InGa6AlN8 (P-4m2), neutral In-on-Ga antisite (site 1 of 2), 32-atom cell, from the pure elements; SG4; E_f: 1.52 eV
InSiTe3, free-standing 2D crystal; HSE06 hybrid DFT; a-axis length: 7.078 Å; average nearest-neighbour interatomic distance: 2.565 Å; vertical distance between the top and bottom atoms: 3.763 Å; average distance from Te to the nearest atom: 2.505 Å
Cd2SnO4 (Pbam), Re substituting for Sn, 1 in 4; r2SCAN meta-GGA; total spin magnetic moment of the cell: 2.938 μB
MnNi3Ga2 (P-3m1); HSE06 hybrid DFT; magnetic moment per atom: 0.96 Bohr magnetons per atom
Y4ScCu5 (P4/mmm), (110) slab, thickness t = 9.6 Å; r2SCAN+SOC (remark: doubtful: it includes the strain energy of another functional's geometry); surface energy σ: 1.19 J/m²
Sr3HfFe2O9 (P-3m1), neutral V_Sr center (site 2 of 2), supercell of 45 atoms; PBEsol+DMFT; maximum dynamically screened moment of a d shell in the paramagnetic state: 4.351 μB; maximum equal-time d-shell moment: 4.421 μB
vanadium dioxide (Cmcm), (010) slab, thickness t = 10.4 Å; HSEsol (remark: doubtful: this k-mesh is coarse for a metal); ionization potential (IP): 3.76 eV
Hf2ZrNbN4 (Pmm2), neutral V_Hf center (site 1 of 2), supercell of 32 atoms; MS1; DOS near E_F (about ±0.4 eV): 0.283 states/eV per atom
Hf3Ta2S2Se8 (Cm), neutral V_Ta center (next to 1 S and 5 Se), supercell of 30 atoms; HSE06+D3(BJ); DOS near E_F (about ±0.4 eV): 0.199 states/eV per atom
MgTiZn (P4/nmm), (100) slab, thickness t = 7.9 Å; DFT (PBEsol); DOS near E_F (about ±0.2 eV): 0.885 states/eV per atom
SrPtAu11 (P-1), Pd_Au center (next to 11 Au, 1 Pt and 1 Sr), substitution level 1/22; r2SCAN meta-GGA; DOS near E_F (about ±0.4 eV): 0.291 states/eV per atom
HfTiB4 (I-4m2), (100) slab, thickness t = 8.0 Å; SCAN+rVV10; calculated E_gap: 0.00 eV
RbClF (I4/mmm), (100) slab, thickness t = 7.9 Å; DFT (PBEsol); surface energy σ: 0.32 J/m²
CrRh8 (I4/mmm); MACE-MPA-0 (machine-learned potential); C44: 177.8 GPa; VRH Poisson's ratio: 0.279; longitudinal sound velocity v_l (polycrystalline): 6.394 km s⁻¹; polycrystalline transverse sound velocity: 3.542 km s⁻¹; Debye temperature from elastic constants: 487.5 K
Sr3Cu2Ge3 (Cmcm), (001) slab, thickness t = 7.9 Å; HSE12s (remark: doubtful: it includes the strain energy of another functional's geometry); surface energy σ: 1.06 J/m²
Rh2CoSe6 (C2/m), (110) slab, thickness t = 7.2 Å; HSE06 hybrid DFT; work function Φ: 5.47 eV
Y3RhGe3 (P-1), In_Ge center (next to 1 Ge, 3 Rh and 5 Y), substitution level 1/12; r2SCAN meta-GGA; a-axis length: 4.281 Å; lattice parameter b: 5.746 Å; c-axis lattice parameter: 13.38 Å; average distance from the dopant site to its 9 nearest neighbors: 2.974 Å; change in average atomic volume: 1.421 %
Hf3PtS8, neutral V_S center (site 4 of 4) in a sheet, supercell of 36 atoms; HISS; calculated max. energy gap near E_F: 2.373 eV; calculated HOMO-LUMO gap: 2.373 eV
alpha-gadolinium sesquisulfide, (001) slab, thickness t = 15.1 Å; HSE06 hybrid DFT; magnetic moment per atom: 2.80 Bohr magnetons per atom
Sr2ZnGa4Al3 (P-4m2), neutral V_Al center (5-fold site), 30-atom supercell, referenced to the pure elements; r2SCAN+rVV10; E_f: 1.03 eV
CoPtSe4, neutral Se_Co center in a sheet, 36-atom supercell, referenced to the pure elements; N12; E_f: 1.33 eV
MgZr5Zn4 (P4/mmm); PET-OMat-S (machine-learned potential) (remark: without LO-TO splitting); highest-frequency Γ mode without LO–TO splitting: 259 cm^-1
Sn2PtS5Se (Cm), sheet, 1 layer; rVV10; formation energy from the elements: -0.39 eV per atom
Hf3RhCu2, (110) film, about 9 Å thick ({110} on the underlying cubic axes); vdW-DF3-opt1; DOS near E_F (about ±0.2 eV): 0.898 states/eV per atom
Cs2VOF5 (I4mm); DFT (PBEsol); mean atomic volume: 19.7 Å^3/atom
CrB-type tungsten monoboride, Ag_W center, substitution level 1/14; r2SCAN+SOC (remark: doubtful: it includes the strain energy of another functional's geometry); substitution energy E_sub: 3.16 eV
Ba5V5O14 (P-3m1), Lu_Ba center (9-fold site), substitution level 1/5; BLYP; DOS near E_F (about ±0.4 eV): 0.369 states/eV per atom; DOS spin polarization near E_F: 53.69 %; total spin magnetic moment of the cell: 5.845 μB; largest local magnetic moment (spin contribution): 2.059 μB
rock-salt TiC (Fm-3m), Cr substituting for Ti, 3.7% Cr; DFT (PBEsol); a-axis length: 4.283 Å; average distance from the dopant site to its 6 nearest neighbors: 2.095 Å; change in average atomic volume: -0.730 %
CdZn3S3Te (Cm), (010) slab, thickness t = 7.9 Å; DFT (PBEsol); ionization potential (IP): 5.66 eV
CoMnS3 (P21/m); DFT (PBEsol); mean atomic volume: 14.4 Å^3/atom
Cd8SeTe7 (Pmm2); r2SCAN meta-GGA; orientationally averaged effective hole mass (harmonic average): 0.236 m0; median energy of optical excitations: 4.662 eV
CrRh (P4/mmm); DFT (PBEsol); Debye temperature from elastic constants: 576.3 K